Computed values

compound & case & theory & remark & result \\
\hline
ZnEt2 adsorbed on hydroxylated monoclinic HfO2(001), with 7.6 bridging OH per nm² & undissociated, 0.95 molecules/nm² & r²SCAN+rVV10 & - & shortest bond length between an Zn atom of the adsorbate and an O atom of the surface 2.18 angstrom; maximum change in Zn–C bond length upon adsorption 0.052 angstrom; maximum change in C–H bond length upon adsorption 0.010 angstrom \\
ZnEt2 adsorbed on amorphous InGaZnO4 with 6.9 OH per nm² & undissociated, 0.43 molecules/nm² & r²SCAN+rVV10 & one small patch, and a learned potential made the glass; the surface is metastable, as it has a lower form & shortest bond length between an Zn atom of the adsorbate and an O atom of the surface 2.13 angstrom; maximum change in Zn–C bond length upon adsorption 0.045 angstrom \\